DFT results

Calculations on V_O defect in the interface region of a-HfO2 on a-Al2O3 (z = 1.0 Å into a-Al2O3 (z = 0 at interface 2), bonding neighbors: 2 Al, 1 Hf) with HISS (remark: one site in one model; shallow levels aren't counted; a lower structure may be missing) yield a q(EF = E_VBM), a-HfO2 of 2 e and a most stable charge state when EF lies at the CBM of a-HfO2 of 0.00 e. With HSE06, we obtain for hydrogen interstitial close to the amorphous HfO2/amorphous SiO2 interface (depth of 2.5 Å in amorphous SiO2 from interface 2, 1 O neighbor(s) in charge state +1, 1 Si neighbor(s) in charge state -1) (remark: one site in one model; shallow levels aren't counted; includes a wider rearrangement of the stack) a q(EF = E_VBM), a-HfO2 of 1 e and a most stable charge state when EF lies at the CBM of a-HfO2 of -1 e.